DFT results

Al<sub>7</sub>Cu<sub>8</sub>O<sub>16</sub>Rh (space group R-3m, rhombohedral), (01-12) face / r2SCAN meta-GGA / surface energy 1.10 J m-2
VMo2O8 (space group C2/m), (001) surface / r2SCAN+rVV10 / surface energy 0.31 J m-2
ordered LiBa<sub>0.5</sub>Sr<sub>0.5</sub>H<sub>3</sub> (space group P4/mmm, tetragonal), (201) face / r2SCAN meta-GGA / surface energy 0.67 J m-2
Pr2Mn4Co13 (space group R3m), (10-11) surface / r2SCAN meta-GGA / surface energy 1.60 J m-2